Simulation summary

| formula | case | theory | remark | ΔΦB for electrons (P away from electrode − P toward electrode) [eV] |
|---|---|---|---|---|
| orthorhombic (Pca2_1) Hf₀.₅Zr₀.₅O₂(001) ferroelectric capacitor with Mo(110) electrodes at zero bias | 8 cation planes thick, ordered alloy, bcc Mo strained to fit the film, abrupt single-domain model, polarization counted from cubic fluorite | LDA on r2SCAN+rVV10 geometries | the same calculation in r2SCAN+rVV10 missed its lab check; includes any change in the interface's bonding | 0.07 |
| (001)-oriented polar orthorhombic Hf₀.₅Zr₀.₅O₂ (space group Pca2_1) between short-circuited titanium-terminated TiN(111) electrodes | 8 cation planes thick, ordered alloy, rock-salt TiN strained to fit the film, single domain, polarization counted from cubic fluorite, with Sn in place of all the outermost cations at its top interface, at the bottom electrode | LDA on r2SCAN+rVV10 geometries | the same calculation in r2SCAN+rVV10 missed its lab check; an interface reacted; includes any change in the interface's bonding | 0.33 |